Calculated properties

| Crystal | Space group | System | Method | Remark | Result | experiment |
|---|---|---|---|---|---|---|
| L12 Fe3Ga | Pm-3m | - | LDA | - | electronic density of states near the Fermi level (within about 0.4 eV) 0.801 states/eV per atom; DOS spin polarization near E$_{F}$ -14.91 %; largest single-site spin moment (m$_{max}$) 2.179 Bohr magnetons | Fe3Ga (Fm-3m): ordered moment 1.5 μB (for Fe, 298 K, site A) |
| cubic BaCa$_{3}$Pd | Pm$\bar{3}$m | neutral vacant palladium site (VPd), calculated in a cell of 40 atoms | PBEsol | - | electronic density of states near the Fermi level (within about 0.4 eV) 0.927 states/eV per atom | - |
| Ag2Zn8Ga | C2/m | - | HSE12 | - | electronic density of states near the Fermi level (within about 0.4 eV) 0.232 states/eV per atom | - |
| cubic TaCo$_{4}$Cu | F$\bar{4}$3m | - | PBEsol | - | electronic density of states near the Fermi level (within about 0.4 eV) 1.245 states/eV per atom; DOS spin polarization near E$_{F}$ -44.05 %; largest single-site spin moment (m$_{max}$) 0.763 Bohr magnetons | - |
| tetragonal BaPt$_{2}$Ga$_{2}$ | P4/nmm | - | BEEF-vdW | - | electronic density of states near the Fermi level (within about 0.4 eV) 0.526 states/eV per atom | - |
| ε-Fe2N-type ditungsten carbide | - | substitutional titanium on the tungsten site (TiW), substituted fraction x = 1/18 | PBEsol | - | electronic density of states near the Fermi level (within about 0.4 eV) 0.518 states/eV per atom | - |
| luzonite Cu$_{3}$AsS$_{4}$ | - | substitutional iridium on the arsenic site (IrAs), substituted fraction x = 1/4 | PBEsol | - | electronic density of states near the Fermi level (within about 0.4 eV) 0.300 states/eV per atom | - |
| YRh2Sn | I4/mmm | - | r2SCAN | - | electronic density of states near the Fermi level (within about 0.4 eV) 0.431 states/eV per atom | - |
| Pd5Au2Sb | C2/m | neutral Sb vacancy, 32-atom cell | HSE06 | doubtful: the average over energy may be far from the value at the Fermi level itself, and can even change the other way | electronic density of states near the Fermi level (within about 0.4 eV) 0.348 states/eV per atom | - |
| Sc5ZrRu6 | Immm | - | LDA | - | electronic density of states near the Fermi level (within about 0.4 eV) 0.838 states/eV per atom | - |
| orthorhombic Pt$_{3}$Ni$_{5}$ | Cmmm | neutral oxygen interstitial (O$_{i}$), calculated in a cell of 32 atoms | optPBE-vdW | - | electronic density of states near the Fermi level (within about 0.4 eV) 1.543 states/eV per atom; DOS spin polarization near E$_{F}$ -36.24 %; largest single-site spin moment (m$_{max}$) 0.661 Bohr magnetons | - |
| triclinic Ag$_{8}$In$_{2}$Sn | P$\bar{1}$ | neutral vacant indium site (VIn), calculated in a cell of 33 atoms | PBEsol | - | electronic density of states near the Fermi level (within about 0.4 eV) 0.284 states/eV per atom | - |
| tetragonal Zr$_{4}$MoGe$_{3}$ | I4/mcm | - | HSE06 | - | electronic density of states near the Fermi level (within about 0.4 eV) 0.403 states/eV per atom | - |
| triclinic YCu$_{3}$P$_{2}$ | P$\bar{1}$ | neutral interstitial copper (Cu$_{i}$), calculated in a cell of 24 atoms | HSE06 | - | electronic density of states near the Fermi level (within about 0.4 eV) 0.186 states/eV per atom | - |
| Zr4C3O | Cmmm | - | r2SCAN | - | electronic density of states near the Fermi level (within about 0.4 eV) 0.243 states/eV per atom | - |
| orthorhombic Pd$_{5}$Cu$_{2}$Sb | Fmmm | neutral vacant palladium site (VPd) (site 1 of 3), calculated in a cell of 32 atoms | HSE06 | - | electronic density of states near the Fermi level (within about 0.4 eV) 0.306 states/eV per atom | - |